Simulation summary

formula & space group & method & result \\
\hline
In2AlAs3 & P3m1, No. 156 & DFT-r2SCAN & mass per unit volume 5.023 g/cm^3; mean NN distance 2.545 Å; lattice constant a 4.215 Å; lattice parameter c 10.35 Å; ⟨dNN⟩ (As site, 4-fold coordination) 2.584 Å \\
Sc2In2GaN5 & R3m, No. 160 & BLYP & computed minimum direct band gap 1.256 eV \\
pyrite-type ruthenium disulfide & - & DFT (LDA) & polycrystalline Poisson's ratio ν (Hill average) 0.225; polycrystalline P-wave velocity 7.819 km/s; transverse elastic wave velocity in the polycrystal 4.656 km/s; Debye temperature derived from elastic moduli 630.5 K \\
Cd5SSe2Te2 & Imm2, No. 44 & DFT-PBEsol & directional harmonic mean hole mass ⟨1/mh*⟩⁻¹ 0.134 m_e \\